Relaxed structures from a DFT study of K on Sn's site next to Y on Sn's site in SnO (P4/nmm)

They can include metastable forms, forms that only their symmetry keeps from distorting, and reference structures, such as a clean host or a free molecule. Many lattices were held, and may come from another functional. Learned potentials proposed many of the starting structures, and made any amorphous part.

A supercell with the defect (1 K, 60 O, 58 Sn and 1 Y atoms), relaxed in r2SCAN:
120
Lattice="-3.8079 -7.6159 9.8774 7.6159 3.8079 9.8774 -7.6159 11.4238 0" pbc="T T T"
Sn -2.848 4.709 1.186
Sn -6.679 8.517 1.172
Sn -4.757 2.846 3.76
Sn -4.737 6.637 3.758
Sn -0.965 6.673 3.762
Sn -4.827 10.518 3.847
Sn -0.902 -0.921 3.86
Sn -0.899 2.792 3.853
O -2.827 -0.944 4.893
O -4.765 0.953 4.928
O -2.808 2.815 4.898
O -4.727 4.728 4.949
O -0.937 4.729 4.884
O -6.637 6.638 4.9
O -8.546 8.581 4.907
O -4.759 8.592 4.872
O -0.982 8.608 4.913
O -2.9 10.529 4.884
O -2.841 6.657 4.963
O 0.96 -0.956 5.07
O -0.929 0.927 5.062
O 2.821 0.96 5.064
O 0.937 2.842 5.091
Sn -2.838 12.391 6.038
Sn -2.86 -2.862 6.07
Sn -2.882 0.939 6.104
Sn -6.652 4.747 6.088
Sn -2.839 4.738 6.079
Sn 0.933 4.799 6.11
Sn -6.646 8.518 6.099
Sn -2.859 8.585 6.072
Sn 0.944 0.946 6.266
K -0.943 14.284 8.448
Sn -4.758 -0.999 8.745
Sn -0.936 -0.955 8.733
Sn -4.764 2.841 8.735
Sn -0.936 2.858 8.744
Sn -8.541 6.668 8.735
Sn -4.739 6.679 8.725
Sn -0.976 6.721 8.743
Sn 2.828 6.699 8.731
Sn -4.775 10.494 8.737
Sn -8.54 2.807 8.801
Sn 2.832 2.874 8.781
Sn -0.982 10.508 8.767
O 4.708 6.684 9.849
O 0.997 10.446 9.821
O -2.768 -4.726 9.926
O -4.726 -2.906 9.922
O -0.925 -2.841 9.882
O -6.607 -1.024 9.933
O -2.852 -0.964 9.876
O 0.946 -0.968 9.905
O -8.474 0.856 9.871
O -4.763 0.931 9.876
O -0.947 0.94 9.885
O 2.799 0.934 9.881
O -6.641 2.847 9.934
O -2.85 2.845 9.877
O 0.931 2.871 9.941
O -8.486 4.796 9.896
O -4.742 4.76 9.868
O -0.961 4.781 9.859
O 2.775 4.84 9.863
O -6.629 6.679 9.867
O -2.857 6.686 9.913
O 0.895 6.738 9.891
O -4.772 8.568 9.877
O -0.995 8.629 9.916
O 2.863 8.567 9.938
O -2.937 10.485 9.887
O 4.571 2.886 10.001
O -0.955 12.213 10.038
O -10.264 2.788 10.075
O 6.648 4.925 10.101
Y -2.831 -6.693 10.992
Sn -2.824 -2.85 11.047
Sn 0.962 -2.858 11.033
Sn -2.852 0.943 11.027
Sn 4.77 1.004 11.046
Sn -6.621 4.774 11.034
Sn -2.846 4.767 11.028
Sn 0.932 4.807 11.039
Sn 0.939 8.613 11.044
Sn -6.646 0.908 11.052
Sn 0.957 0.946 11.057
Sn 4.729 4.748 11.051
Sn -2.886 8.616 11.052
Sn -0.979 -0.927 13.626
Sn 2.853 -0.943 13.625
Sn -0.931 2.85 13.64
Sn -4.765 2.862 13.603
Sn 2.843 2.858 13.632
Sn -4.749 6.665 13.551
Sn -0.931 6.672 13.624
Sn -0.938 10.465 13.625
Sn -1.051 -4.817 13.712
O -4.756 4.775 14.726
O -6.719 6.646 14.67
O -2.849 6.663 14.728
O -4.774 8.539 14.74
O -0.997 -2.886 14.756
O 0.931 -0.977 14.788
O -2.879 -0.925 14.792
O -0.954 0.956 14.804
O 2.857 0.952 14.8
O -2.856 2.872 14.774
O 0.947 2.855 14.82
O -0.949 4.763 14.791
O 0.947 6.669 14.81
O -0.955 8.57 14.809
O -2.862 10.462 14.809
Sn 0.924 -2.869 15.867
Sn -2.847 4.76 15.888
Sn -2.85 8.561 15.905
Sn 0.95 0.947 15.965
Sn -2.871 0.977 15.955
Sn 0.951 4.762 15.967
Sn -0.912 2.815 18.613
Sn 2.856 -0.982 18.683
